Computed values

Task: estimate the LDA result for a 2D sheet of Sn3S2Se4 in C2/m (2 layers).
Answer: cleaving energy 0.20 J m-2

Task: estimate the GGA-PBEsol result for the (001) face of PtNi2 in I4_1/amd (11.0 Å film).
Answer: calculated band gap 0.00 eV

Q: What does HISS give for the (110) face of YbPb in P4/mmm (10.0 Å film)?
A: The work function Φ is 3.10 eV.

Q: What does GGA-PBEsol give for the (311) face of L12 Pt3Al (3.5 Å film) (remark: doubtful)?
A: The electronic density of states near the Fermi level (within about 0.2 eV) is 1.067 states/eV per atom.

Q: What does r²SCAN give for neutral antisite Pt on the Al sublattice in MgPt2Al in P4/mmm (32-atom cell)?
A: The electronic density of states near the Fermi level (within about 0.4 eV) is 0.246 states/eV per atom.

Q: What does GGA-PBEsol give for the (11-20) face of HfZrN in P3m1 (4.8 Å film)?
A: The work function Φ is 3.28 eV.

Q: What does GGA-PBEsol give for Fe3Co in C2/m?
A: The cell parameter a is 5.615 Å, the lattice parameter b is 11.19 Å and the unit-cell parameter c is 2.799 Å.

Q: What does HISS give for a neutral interstitial He atom in RuCoPbO6 in P312 (27-atom cell)?
A: The total magnetic moment per cell is 5.003 Bohr magnetons and the largest atomic spin magnetic moment is 1.337 Bohr magnetons.

Q: What does r²SCAN give for a substitutional F impurity at the O site (site 2 of 2) in Ca5CoO6 in C2/m (1 in 18) (remark: doubtful: two programs disagree under PBEsol)?
A: The calculated largest energy gap near the Fermi level is 1.192 eV and the calculated occupied-unoccupied gap is 0.000 eV.

Q: What does r²SCANh give for BaSr3Cu4O6 in P1?
A: The calculated band gap is 3.07 eV.

Task: estimate the HSEsol result for the (100) face of MgZn3O4 in C2/m (11.0 Å film).
Answer: EA 3.66 eV

Task: estimate the optB86b-vdW result for a substitutional vanadium impurity at the Ca site in Ca2SnO4 in Pbam (1 in 8) (remark: doubtful: it includes the strain energy of another functional's geometry).
Answer: substitutional energy 3.83 eV

Q: What does vdW-DF2 give for Ga2Al2N3As in Cm?
A: The electronic density of states near the Fermi level (within about 0.4 eV) is 0.050 states/eV per atom.

Q: What does SCAN+rVV10 give for the (11-20) face of Ta2MoN3 in P-6m2 (8.7 Å film) (remark: doubtful: it includes the strain energy of another functional's geometry)?
A: The specific surface energy is 2.92 J m-2.

Task: estimate the r²SCAN result for In6N2P3As in Cm.
Answer: cell parameter a 6.869 Å, lattice parameter b 11.95 Å and unit-cell parameter c 6.889 Å

Task: estimate the HSE result for the (001) face of ScWN3 in P2_1/m (15.0 Å film).
Answer: calculated band gap 2.71 eV